DFT results

Compound; Space group; Theory; Result
TiN: the TiN(001) surface with 1 N, 1 Si and 1 Ti added, structure 3a3108; -; PBEsol; energy from the start -3.14 eV
Cu4Sn2ThZr; P-6m2, No. 187; DFT (PBE); magnetic moment 0.0 μB per atom
Ag2ClI; R-3m, No. 166; r2SCAN+rVV10; calculated band gap 1.1 eV
CuScSe2; C2/m, No. 12; HSE06 hybrid DFT; calculated least direct gap 1.61 eV